Simulation summary

With RPBE molecular dynamics, we obtain for one impact of a neutral 15 eV Ar atom on initially clean buckled-dimer Si(100)-p(2×2) with 13.5 F atoms added per nm² (incident along the normal, aimed at a point 0.1 Å from the highest atom, which is F, on a line that passes 0.10 Å from F 1.0 Å above the top and 1.01 Å from Si 0.2 Å below the top, slab at 0 K) (remark: not checked against measurements; one trajectory, not a mean) a greatest depth of the Ar (below the host's highest atom, negative above it) of -0.92 Å and a greatest recoil energy of any of the slab's atoms of 9.51 eV. With r²SCAN molecular dynamics, we obtain for one impact of a neutral 75 eV Ar atom on pristine ruthenium (0001) surface (at normal incidence, aiming point 0.1 Å from the highest Ru atom, line of incidence 0.10 Å from surface Ru and 1.48 Å from Ru at a depth of 2.0 Å, substrate at 0 K) (remark: one trajectory, not a mean) a greatest depth of the Ar (below the host's highest atom, negative above it) of -1.08 Å, a closest approach of the projectile to any Ru atom of 1.20 Å and a greatest recoil energy of any of the slab's Ru atoms of 51.92 eV. With r²SCAN molecular dynamics, we obtain for one impact of a neutral 25 eV Ar atom on hydroxylated m-HfO2(-111) slab, 2.3 OH nm⁻² terminal and 2.3 OH nm⁻² bridging, after exchanging 4.6 OH per nm² for Cl (perpendicular incidence, target point 0.1 Å from the highest Hf, line 1.97 Å from Cl lying 1.2 Å above the top and 0.10 Å from Hf lying 0.3 Å below the top, substrate at 0 K) (remark: one trajectory, not a mean) a greatest depth of the Ar (below the host's highest atom, negative above it) of -1.22 Å, a closest approach of the projectile to any Cl atom of 2.19 Å, a closest approach of the projectile to any Hf atom of 1.61 Å and a closest approach of the projectile to any O atom of 2.28 Å.